DFT results

formula	symmetry	system	theory	remark	result
Sc4Co3Zn	#123	Al(Zn) defect, 1 out of 4	r2SCAN meta-GGA	-	density of states within about 0.4 eV of the Fermi level 0.490 states/eV per atom; spin polarisation near the Fermi level 16.30 %; largest spin moment on one atom 1.258 μB
MnCo2Sn	Fm-3m	Cu substituting for Mn, 1 in 8	DFT (PBEsol)	-	lattice constant a 5.896 Å; mean distance from the doped site to its 8 nearest neighbours 2.566 Å; change in volume per atom -0.225 %
NaBTiO4	#82	-	MACE-MPA-0 (machine-learned potential)	without LO-TO splitting	highest zone-center phonon frequency 877 cm⁻¹
Mn2CoNi5	#123	-	DFT (PBEsol)	-	density of states within about 0.4 eV of the Fermi level 1.288 states/eV per atom; spin polarisation near the Fermi level 21.36 %; largest spin moment on one atom 2.971 μB
CsTlCu2Cl4	#23	(010) surface plane, 11.9 Å thick film	HSE06 hybrid DFT	-	calculated smallest direct gap 4.527 eV
Rb2ThSnS4	P2/m	Sr substituting for Rb (site 2 of 2), 1 in 8	r2SCAN+rVV10	-	substitution energy 0.03 eV
Cu2ZnSnS4	I-4	Sc substituting for Cu (site 1 of 2), 1 in 8	r2SCAN meta-GGA	-	lattice constant a 5.496 Å; lattice constant c 10.90 Å; mean distance from the doped site to its 4 nearest neighbours 2.461 Å; change in volume per atom 3.899 %
Ge8SSe6Te	#1	Bi(Ge) defect (site 4 of 8), 1 out of 24	EV93	-	calculated widest gap near the Fermi level 0.201 eV; calculated gap between filled and empty levels 0.000 eV